According to r²SCAN+rVV10 shifted to the HSE06 gap, Na3LuCl6 (space group R-3) has a direct absorption edge (α = 1 μm⁻¹) of 6.99 eV, a calculated optical absorption onset relative to E_g of 0.05 eV, a direct absorption edge (α = 10 μm⁻¹) of 7.09 eV, an absorption coefficient at 589 nm from direct transitions of 0.00 per μm and a limiting efficiency of a 0.5-micrometre-thick solar cell based on the direct absorption spectrum of 0.0 %.

According to r²SCAN+rVV10 shifted to the HSE06 gap, C5H4BrCl2CuN (space group C2/c) has a direct absorption edge (α = 1 μm⁻¹) of 3.24 eV, a calculated optical absorption onset relative to E_g of 0.13 eV, a direct absorption edge (α = 10 μm⁻¹) of 4.60 eV, an absorption coefficient at 589 nm from direct transitions of 0.00 per μm and a limiting efficiency of a 0.5-micrometre-thick solar cell based on the direct absorption spectrum of 1.6 %.

According to r²SCAN shifted to the HSE06 gap, Cs2Pt(CN)4 (space group Imma) has a direct absorption edge (α = 1 μm⁻¹) of 4.00 eV, a calculated optical absorption onset relative to E_g of 0.00 eV, a direct absorption edge (α = 10 μm⁻¹) of 4.11 eV, an absorption coefficient at 589 nm from direct transitions of 0.00 per μm and a limiting efficiency of a 0.5-micrometre-thick solar cell based on the direct absorption spectrum of 0.0 %.

At the r²SCAN shifted to the HSE06 gap level, the rubidium potassium mercury fluoride Rb2KHgF5 (space group Immm) shows a direct absorption edge (α = 1 μm⁻¹) of 5.76 eV, a calculated optical absorption onset relative to E_g of 1.68 eV, a direct absorption edge (α = 10 μm⁻¹) of 5.93 eV, an absorption coefficient at 589 nm from direct transitions of 0.00 per μm and a limiting efficiency of a 0.5-micrometre-thick solar cell based on the direct absorption spectrum of 0.0 %.